N on O's site in amorphous InGaZnO4 of low density (5.53 g/cm³), at an O site originally bonded to Ga at 1.85 Å, Zn at 1.87 Å, Zn at 1.97 Å by HSE06 hybrid DFT (remark: a learned potential made the glass; not checked against measurements, and a related check on crystals missed; one site in one model) → reaction energy for filling the oxygen vacancy with ½N2 (charge state 0 → -1, Fermi level at the CBM, negative if favorable) 1.01 eV, reaction energy for filling the oxygen vacancy with ½N2 (charge state +2 → -1, Fermi level at the CBM, negative if favorable) 1.47 eV